First-principles data

1. tetragonal lithium potassium molybdenum selenide LiKMoSe4 (No. 82): r²SCAN+rVV10 electron effective mass 2.05 m_0
2. Hf2PtPd (Amm2): MACE-MPA-0 (machine-learned potential) lowest optical phonon frequency at Γ (imaginary shown as negative) 88.61 cm-1
3. HfZrCN (P4/mmm): LDA lowest optical phonon frequency at Γ (imaginary shown as negative) 190.6 cm-1
4. monoclinic BNaO2 (No. 15): MGGAC (remark: doubtful) orientationally averaged effective hole mass (harmonic average) 4.197 m_0
5. rhombohedral Al3In4N2Sb5 (No. 160): r²SCAN cell volume per atom 26.7 Å^3/atom
6. trigonal SSb2Sn2Te4 (No. 164): LDA lowest optical phonon frequency at Γ (imaginary shown as negative) 31.04 cm-1
7. orthorhombic Al3AsP2 (No. 44), biaxial ε_∥ = +1.5%, (100) plane: mBEEF cell volume per atom 21.6 Å^3/atom
8. tetragonal intermetallic V2WRh (No. 123): HSE06 theoretical electronic band gap 0.00 eV
9. tetragonal ordered Cs0.5Rb0.5NaS (No. 99): PBEsol compression modulus 24 GPa
10. L12 Ir3V: r²SCAN+rVV10 density of electronic states g(E) within roughly 0.2 eV on either side of the Fermi level 0.480 states/eV per atom, ⟨v_F⟩ 5.232 10⁵ m/s, direction-averaged Drude plasma frequency 5.622 eV, direction-averaged resistivity scaling figure of merit (ρ_0λ) 10.69 10⁻¹⁶ Ω m²
11. cubic lanthanum gold fluoride LaAuF6 (No. 225): PBEsol heat of formation -2.36 eV/atom
12. tetragonal lithium cadmium lead oxide Li2CdPbO4 (No. 121): PBEsol theoretical direct band gap 0.754 eV
13. MgHgO2 (R-3m): PET-OMAD-S+D3(BJ) (machine-learned potential) (remark: without LO-TO splitting) highest Γ-point phonon frequency 672 cm-1
14. cubic AsBaO6SrY (No. 216): r²SCAN+D3(BJ)-ATM theoretical direct band gap 4.488 eV
15. monoclinic ordered CaHf0.5Zr0.5O3 (No. 12): MACE-MPA-0 (machine-learned potential) isotropic aggregate V_S 3.279 km s⁻¹, θ_D^el 464.7 K
16. Si4C3Ge (Pmm2), +2% biaxial strain in the (001) plane: HSE06 theoretical electronic band gap 0.00 eV
17. Pt: WC density of electronic states g(E) within roughly 0.2 eV on either side of the Fermi level 1.832 states/eV per atom, ⟨v_F⟩ 4.219 10⁵ m/s, direction-averaged Drude plasma frequency 8.754 eV, direction-averaged resistivity scaling figure of merit (ρ_0λ) 3.486 10⁻¹⁶ Ω m²; vs experimental value: plasma energy = 5.1 eV
18. tetragonal intermetallic Zr2AgZn (No. 123): PBEsol theoretical electronic band gap 0.00 eV
19. monoclinic lutetium tantalum oxide LuTaO4 (No. 12): PBEsol compression modulus 164 GPa
20. cubic HNZr (No. 216): SevenNet-0 (machine-learned potential) cell volume per atom 10.9 Å^3/atom
21. orthorhombic scandium copper rhodium silicide ScCuRhSi2 (No. 22): PET-OMat-S (machine-learned potential) cell volume per atom 15.2 Å^3/atom
22. monoclinic intermetallic Ru2CoNi2 (No. 12): PBEsol density of electronic states g(E) within roughly 0.4 eV on either side of the Fermi level 1.322 states/eV per atom, spin polarisation near the Fermi level -31.85 %, highest zone-center phonon frequency of the computed cell 276.8 cm-1, highest spin moment of any atom 1.760 Bohr magnetons, mixing energy relative to Ru2Co3 and Ru2Ni3 in the R-3m structure 5.043 meV atom⁻¹
23. orthorhombic intermetallic LaNi4Sn (No. 65): PET-OMat-S (machine-learned potential) heat of formation -0.37 eV/atom
24. tetragonal strontium aluminum tantalum oxide Sr2AlTaO6 (No. 87): vdW-DF-cx cell volume per atom 11.8 Å^3/atom
25. monoclinic intermetallic Co4CuAgAl4 (No. 6): r²SCAN (remark: doubtful) cell volume per atom 12.9 Å^3/atom
26. VPd2Al (Fm-3m): PBEsol (remark: not the ground state; without LO-TO splitting) highest Γ-point phonon frequency 269 cm-1
27. TaZnGaAl (I-4m2): rMS-RPBEl cell volume per atom 15.5 Å^3/atom
28. rhombohedral calcium niobium oxide Ca3Nb2O8 (No. 166): DD-RSH-CAM theoretical direct band gap 7.421 eV
29. tetragonal B2NP (No. 115): AK13 theoretical electronic band gap 1.32 eV
30. rhombohedral CaF6Ge (No. 166): PBEsol (remark: without LO-TO splitting) highest Γ-point phonon frequency 629 cm-1
31. monoclinic calcium oxide CaO2 (No. 15), uniaxial [010] strain of +3%, laterally clamped: PBEsol strain energy per atom 5.517 meV atom⁻¹, longitudinal stress in uniaxial tension (+) or compression (−) 4.764 GPa
32. cubic intermetallic ZrAuAl (No. 216): PET-MAD-S 1.6 (machine-learned potential) cell volume per atom 20.8 Å^3/atom